Computed values

Within r2SCAN+rVV10, Bi9Lu6PbTe24 (space group Cm) is found to have a bulk modulus of 29 GPa. Within r2SCAN meta-GGA, ordered Sr0.5Ca0.5HoSbSe (space group I4/mmm) is found to have a bulk modulus of 57 GPa. Within r2SCAN meta-GGA, OsTaB (space group Pnma) is found to have a bulk modulus of 314 GPa. Within r2SCAN+rVV10, WY2Ca4O8F4 (space group P-1) is found to have a bulk modulus of 120 GPa. Within r2SCAN+U, NiMnSi2O6 (space group P21/c) is found to have a bulk modulus of 118 GPa. Y3O2 (space group P-3m1) was studied in r2SCAN meta-GGA, where its bulk modulus equals 66 GPa. Hf2AuC (space group P4/nmm) was studied in r2SCAN meta-GGA, where its bulk modulus equals 183 GPa. Within r2SCAN meta-GGA, Sr2Bi2O7 (space group Imma) is found to have a bulk modulus of 117 GPa.